Q: What does rev-vdW-DF2//r²SCAN+rVV10 give for the reaction HCl(g) → HCl(surface, split or whole) on α-quartz SiO2(0001) with 9.7 geminal silanols per nm², after adsorbing 5.6 HCl per nm² (1.44 nm² cell) (remark: not checked against measurements)?
A: The average reaction energy from zero to this coverage is -0.30 eV and the mean ΔE_rxn from 4.2 nm⁻² up to this coverage is -0.21 eV.

Q: What does HSE06//r²SCAN+rVV10 give for the reaction 1/2 Cl2(g) → Cl(surface) on monolayer Cl-terminated Si(111) (one Cl per top Si atom) after uptake of a further 6.9 Cl atoms per nm² (simulation cell with a 1.15 nm² cross-section parallel to the surface) (remark: r2SCAN+rVV10 missed its lab check on metals; a rebuilt layer, which a real surface needn't reach)?
A: The average reaction energy from zero to this coverage is -1.07 eV and the mean ΔE_rxn from 5.2 nm⁻² up to this coverage is -1.58 eV.

Task: estimate the RPBE//r²SCAN+rVV10 result for the reaction 1/2 I2(g) → I(surface) on RuAl(110) surface carrying 8.0 adsorbed iodine atoms per nm², with no adsorbates beforehand (simulation cell with a 1.00 nm² cross-section parallel to the surface) (remark: r2SCAN+rVV10 missed its lab check; r2SCAN+rVV10's magnetism here may be an artefact).
Answer: average reaction energy from zero to this coverage -1.00 eV and mean ΔE_rxn from 4.0 nm⁻² up to this coverage -0.37 eV

Q: What does rev-vdW-DF2//r²SCAN+rVV10 give for the reaction 1/2 F2(g) → F(surface) on initially bare NiAl(110), after adsorbing 26.0 F per nm² (0.92 nm² cell) (remark: r2SCAN+rVV10 missed its lab check; a rebuilt layer, which a real surface needn't reach)?
A: The average reaction energy from zero to this coverage is -4.25 eV and the mean ΔE_rxn from 17.3 nm⁻² up to this coverage is -4.25 eV.

Q: What does r²SCAN+rVV10 give for the reaction 2 N(surface) + 3 H2O(g) → 3 O(surface) + 2 NH3(g) on originally pristine, bare β-phase Si₃N₄(101̄0) surface with 3 O in place of 2 N at each of 1.5 locations per square nanometer (simulation cell with a 1.32 nm² cross-section parallel to the surface) (remark: not checked against measurements; a rebuilt layer, which a real surface needn't reach)?
A: The average reaction energy from zero to this coverage is -7.39 eV and the mean ΔE_rxn from 0.8 nm⁻² up to this coverage is -7.54 eV.

Task: estimate the RPBE//r²SCAN+rVV10 result for the reaction 1/2 S2(g) → S(surface) on S adsorbed on clean Al(111), coverage 3.6 nm⁻² (simulation cell with a 0.83 nm² cross-section parallel to the surface) (remark: r2SCAN+rVV10 missed its lab check).
Answer: average reaction energy from zero to this coverage -2.20 eV and mean ΔE_rxn from 1.2 nm⁻² up to this coverage -2.20 eV

Q: What does rev-vdW-DF2//r²SCAN+rVV10 give for the reaction S(g) → S(surface) on S adsorbed on clean Mo(100), coverage 10.1 nm⁻² (simulation cell with a 0.79 nm² cross-section parallel to the surface) (remark: r2SCAN+rVV10 missed its lab check; r2SCAN+rVV10's magnetism here may be an artefact)?
A: The average reaction energy from zero to this coverage is -6.06 eV.

Task: estimate the (RPA+rSE)@PBEsol//r²SCAN+rVV10 result for the reaction O(surface) + H2S(g) → S(surface) + H2O(g) on initially bare monoclinic HfO2(-111), after replacing 1.5 O per nm² by S (1.31 nm² cell) (remark: not checked against measurements; rSE may overbind here).
Answer: average reaction energy from zero to this coverage -0.12 eV

Task: estimate the RPBE//r²SCAN+rVV10 result for the reaction HF(g) → F(surface) + 1/2 H2(g) on TiN(100) surface carrying 8.4 adsorbed fluorine atoms per nm², with no adsorbates beforehand (simulation cell with a 0.71 nm² cross-section parallel to the surface) (remark: not checked against measurements).
Answer: average reaction energy from zero to this coverage -1.13 eV

Q: What does RPBE//r²SCAN+rVV10 give for the reaction H(g) → H(surface) on 4H-SiC(0001), with one H on each top Si atom, after adsorbing 8.1 H per nm² (simulation cell with a 0.98 nm² cross-section parallel to the surface) (remark: r2SCAN+rVV10 missed its lab check on metals; a rebuilt layer, which a real surface needn't reach; on the hexagonally stacked one of this polytype's two terraces)?
A: The average reaction energy from zero to this coverage is -2.14 eV.

Q: What does HSE06//r²SCAN+rVV10 give for the reaction O(surface) + 2 HF(g) → 2 F(surface) + H2O(g) on rearranged form of amorphous Al2O3 with F, after replacing 0.9 O per nm² by 2 F each (1.11 nm² cell) (remark: not checked against measurements; one patch of a glass that a learned potential made)?
A: The average reaction energy from zero to this coverage is -1.43 eV.

Task: estimate the r²SCAN+rVV10 result for the reaction O(surface) + 2 HF(g) → 2 F(surface) + H2O(g) on initially clean m-ZrO₂(1̄11) after O → 2 F exchange at 6.8 O sites per nm² (simulation cell with a 1.33 nm² cross-section parallel to the surface) (remark: not checked against measurements).
Answer: average reaction energy from zero to this coverage -1.93 eV and mean ΔE_rxn from 5.3 nm⁻² up to this coverage -1.46 eV

Task: estimate the RPA@PBEsol//r²SCAN+rVV10 result for the reaction 1/2 F2(g) → F(surface) on initially bare Si0.5Ge0.5(100), with buckled dimers (p(2×2)), after adsorbing 4.9 F per nm² (simulation cell with a 1.23 nm² cross-section parallel to the surface) (remark: r2SCAN+rVV10 missed its lab check on metals; a rebuilt layer, which a real surface needn't reach; one random arrangement of the alloy).
Answer: average reaction energy from zero to this coverage -4.27 eV

Task: estimate the RPBE//r²SCAN+rVV10 result for the reaction HCl(g) → HCl(surface, split or whole) on rearranged, otherwise clean β-Ga₂O₃(010) slab with HCl adsorbed at an areal density of 0.7 nm⁻² (simulation cell with a 1.37 nm² cross-section parallel to the surface) (remark: not checked against measurements; a rebuilt layer, which a real surface needn't reach).
Answer: average reaction energy from zero to this coverage -1.32 eV

Q: What does RPA@PBEsol//r²SCAN+rVV10 give for the reaction O(surface) + 2 HF(g) → 2 F(surface) + H2O(g) on F-substituted α-MoO₃(010) (initially bare, 0.8 O replaced per nm², 2 F per replaced O) (simulation cell with a 1.29 nm² cross-section parallel to the surface) (remark: not checked against measurements; the slab may be too thin)?
A: The average reaction energy from zero to this coverage is 0.32 eV.

Task: estimate the RPBE//r²SCAN+rVV10 result for the reaction OH(surface) + 1/2 Cl2(g) → Cl(surface) + 1/2 O2(g) + 1/2 H2(g) on hydroxylated bixbyite In₂O₃(111) with a bridging OH coverage of 3.4 per nm², in which 1.1 OH per nm² have been replaced by Cl (simulation cell with a 1.78 nm² cross-section parallel to the surface) (remark: not checked against measurements).
Answer: average reaction energy from zero to this coverage 0.59 eV

Q: What does r²SCAN+rVV10 give for the reaction Cl(g) → Cl(surface) on InP(110) surface carrying 16.3 adsorbed chlorine atoms per nm², with no adsorbates beforehand (simulation cell with a 1.47 nm² cross-section parallel to the surface) (remark: this method missed its lab check on metals; a rebuilt layer, which a real surface needn't reach)?
A: The average reaction energy from zero to this coverage is -2.92 eV.

Q: What does HSE06//r²SCAN+rVV10 give for the reaction O(surface) + Br2(g) → 2 Br(surface) + 1/2 O2(g) on initially bare (110) surface of rutile TiO₂ after exchanging 2.6 oxygen atoms per square nanometer for 2 bromine atoms apiece (simulation cell with a 1.15 nm² cross-section parallel to the surface) (remark: not checked against measurements; a rebuilt layer, which a real surface needn't reach; sensitive to the slab's thickness)?
A: The average reaction energy from zero to this coverage is 0.91 eV.

Task: estimate the rev-vdW-DF2//r²SCAN+rVV10 result for the reaction Br(g) → Br(surface) on initially bare Ir(111), after adsorbing 11.8 Br per nm² (0.76 nm² cell) (remark: r2SCAN+rVV10 missed its lab check; a rebuilt layer, which a real surface needn't reach).
Answer: average reaction energy from zero to this coverage -2.33 eV

Task: estimate the r²SCAN+rVV10 result for the reaction O(g) → O(surface) on O adsorbed on clean W(110), coverage 3.5 nm⁻² (simulation cell with a 0.85 nm² cross-section parallel to the surface) (remark: this method missed its lab check).
Answer: average reaction energy from zero to this coverage -7.39 eV

Q: What does rev-vdW-DF2//r²SCAN+rVV10 give for the reaction HBr(g) → Br(surface) + 1/2 H2(g) on Ge(100)-p(2×2) + 7.8 Br/nm², adsorbed on the bare buckled-dimer surface (simulation cell with a 1.28 nm² cross-section parallel to the surface) (remark: r2SCAN+rVV10 missed its lab check on metals; a rebuilt layer, which a real surface needn't reach)?
A: The average reaction energy from zero to this coverage is -1.04 eV.

Task: estimate the RPBE//r²SCAN+rVV10 result for the reaction HF(g) → F(surface) + 1/2 H2(g) on AlN(101̄0) surface carrying 4.3 adsorbed fluorine atoms per nm², with no adsorbates beforehand (simulation cell with a 0.93 nm² cross-section parallel to the surface) (remark: not checked against measurements; a rebuilt layer, which a real surface needn't reach).
Answer: average reaction energy from zero to this coverage -1.18 eV

Task: estimate the HSE06//r²SCAN+rVV10 result for the reaction 1/2 Cl2(g) → Cl(surface) on initially bare GaAs(110), after adsorbing 17.7 Cl per nm² (1.35 nm² cell) (remark: r2SCAN+rVV10 missed its lab check on metals; a rebuilt layer, which a real surface needn't reach).
Answer: average reaction energy from zero to this coverage -1.27 eV and mean ΔE_rxn from 13.3 nm⁻² up to this coverage -0.95 eV

Task: estimate the RPBE//r²SCAN+rVV10 result for the reaction O(surface) + 2 HBr(g) → 2 Br(surface) + H2O(g) on initially bare wurtzite ZnO(101̄0) with 1.5 O/nm² each replaced by 2 Br (simulation cell with a 1.34 nm² cross-section parallel to the surface) (remark: not checked against measurements).
Answer: average reaction energy from zero to this coverage -2.05 eV and mean ΔE_rxn from 0.7 nm⁻² up to this coverage -2.02 eV

Task: estimate the r²SCAN+rVV10 result for the reaction OH(surface) + HF(g) → F(surface) + H2O(g) on GaN(0001) (initially 0.75 ML OH + 0.25 ML H₂O filling the Ga top sites) with 1.0 F atoms per nm² in place of OH (simulation cell with a 1.05 nm² cross-section parallel to the surface) (remark: not checked against measurements; the polar slab has an unscreened field; the starting surface has a lower form).
Answer: average reaction energy from zero to this coverage -0.37 eV

Q: What does RPBE//r²SCAN+rVV10 give for the reaction 1/2 F2(g) → F(surface) on F adsorbed on clean Cu(111), coverage 9.1 nm⁻² (simulation cell with a 0.66 nm² cross-section parallel to the surface) (remark: r2SCAN+rVV10 missed its lab check)?
A: The average reaction energy from zero to this coverage is -2.35 eV and the mean ΔE_rxn from 6.1 nm⁻² up to this coverage is -2.15 eV.

Q: What does r²SCAN+rVV10 give for the reaction O(surface) + F2(g) → 2 F(surface) + 1/2 O2(g) on surface-fluorinated rutile SnO₂(110) with F in terminal (4.7 nm⁻²) and bridging (4.7 nm⁻²) sites, plus 2 F in place of each of 3.1 O atoms per nm² (simulation cell with a 1.29 nm² cross-section parallel to the surface) (remark: not checked against measurements; a rebuilt layer, which a real surface needn't reach; sensitive to the slab's thickness)?
A: The average reaction energy from zero to this coverage is -3.53 eV.

Q: What does r²SCAN+rVV10 give for the reaction 1/2 H2(g) → H(surface) on initially bare Ru(0001), after adsorbing 7.9 H per nm² (0.76 nm² cell) (remark: this method missed its lab check)?
A: The average reaction energy from zero to this coverage is -0.69 eV and the mean ΔE_rxn from 5.3 nm⁻² up to this coverage is -0.66 eV.

Q: What does RPBE//r²SCAN+rVV10 give for the reaction HCl(g) → Cl(surface) + 1/2 H2(g) on monolayer MoS₂ + 11.5 Cl/nm² adsorbed (simulation cell with a 1.40 nm² cross-section parallel to the surface) (remark: not checked against measurements; a rebuilt layer, which a real surface needn't reach)?
A: The average reaction energy from zero to this coverage is 1.23 eV.

Q: What does r²SCAN+rVV10 give for the reaction Br(g) → Br(surface) on initially bare NiSi(010) surface (Pnma, shortest axis b) at an adsorbed Br coverage of 14.2 nm⁻² (simulation cell with a 1.13 nm² cross-section parallel to the surface) (remark: not checked against measurements; a rebuilt layer, which a real surface needn't reach; the starting surface has a lower form)?
A: The average reaction energy from zero to this coverage is -2.60 eV.